| crystal | space group | system | method | electronic density of states near the Fermi level (within about 0.4 eV) [states/eV per atom] |
|---|---|---|---|---|
| rhombohedral C4Hf3Ti | R-3m, #166 | neutral carbon monovacancy (VC) (next to 6 Hf), simulation box of 32 atoms | DFT (PBE) | 0.179 |